First-principles data

Within PET-OMAD-S (machine-learned potential), orthorhombic TaW$_{2}$CN$_{2}$ in Amm2 is found to have a bulk modulus of 350 GPa.